When barium hexafluorozirconate (No. 194) is calculated with PBE, the formation energy is -3.84 eV per atom.

We ran PBEsol on the cesium nickel fluoride Cs₇Ni₂F₁₁ (No. 139) and found that its largest atomic moment is 1.53 μB, its magnetisation is 0.00 T and its lead of parallel spins over the best other order is -155 meV per magnetic atom.

When Heusler Ni₂ZrIn (No. 225) is calculated with r2SCAN, the volume is 15.4 Å³ per atom.

When the (11-20) surface of intermetallic Cu₂Al₃ (No. 164) is calculated with r2SCAN, the work function is 4.56 eV.